- wolfram [No. 223], Ga dissolved: r2SCAN (remark: this method missed its lab check on differences between solutes) equilibrium E<sub>a</sub> for diffusion via vacancies, from the ground-state site 6.53 eV